{"compound": "rhombohedral NbLi2AsO6", "space_group": "R3, #146", "method": "SevenNet-l3i5 (machine-learned potential)", "B0 [GPa]": 80}
{"compound": "trigonal GaInSb2", "space_group": "P3m1, #156", "method": "PBE+D3(BJ)", "B0 [GPa]": 44}
{"compound": "In2GaP3", "space_group": "P3m1", "method": "PBEsol", "B0 [GPa]": 71}
{"compound": "rhombohedral Ni2Co2RuSi10", "space_group": "R-3m, #166", "method": "SevenNet-0 (machine-learned potential)", "B0 [GPa]": 168}
{"compound": "ZnHgS2", "space_group": "P3m1", "method": "Stillinger-Weber (force field)", "B0 [GPa]": 87}
{"compound": "trigonal GaIn2PSb2", "space_group": "P3m1, #156", "method": "r2SCAN+D4", "B0 [GPa]": 54}
{"compound": "monoclinic Sn2Sb2O7", "space_group": "P2_1/c, #14", "method": "MACE-MPA-0 (machine-learned potential)", "B0 [GPa]": 33}
{"compound": "tetragonal CuCs2SbF6", "space_group": "P4/mmm, #123", "method": "PBEsol", "B0 [GPa]": 28}
{"compound": "monoclinic Mo2HfN3", "space_group": "Cm, #8", "method": "PET-MAD-S 1.6 (machine-learned potential)", "B0 [GPa]": 269}
{"compound": "galena (PbS)", "space_group": "Fm-3m", "method": "PBEsol", "B0 [GPa]": 61, "experiment": "bulk modulus 58.6 GPa (galena, 298 K, adiabatic, from single-crystal constants)"}
{"compound": "fcc Fe", "space_group": "Fm-3m, #225", "method": "PBEsol", "remark": "not the ground state; doubtful", "B0 [GPa]": 321, "experiment": "bulk modulus 127 GPa (fcc, zero-pressure term of linear pressure fit, synchrotron X-ray diffraction)"}
{"compound": "L21 Fe2TaAl", "method": "r2SCAN", "B0 [GPa]": 240}
{"compound": "trigonal Hg4S2SeTe", "space_group": "P3m1, #156", "method": "PET-OMat-S (machine-learned potential)", "B0 [GPa]": 41}
{"compound": "YScInN3", "space_group": "Imm2", "method": "MACE-MPA-0 (machine-learned potential)", "B0 [GPa]": 172}
{"compound": "rhombohedral AlTiO3", "space_group": "R3c, #161", "method": "SevenNet-l3i5 (machine-learned potential)", "B0 [GPa]": 209}
{"compound": "HgSnNAs", "space_group": "P3m1", "method": "PBE", "B0 [GPa]": 56}